Calculated properties

triclinic C12H10Cl2ZnN2O4 in P-1, on the lattice of C12H10Cl2HgN2O4 by r2SCAN meta-GGA (remark: doubtful) -> hole mass (harmonic mean over directions) 3.785 m_e
monoclinic MgCd3Zn2Se6 in Cm by PBEsol+D3(BJ) -> hole mass (harmonic mean over directions) 0.270 m_e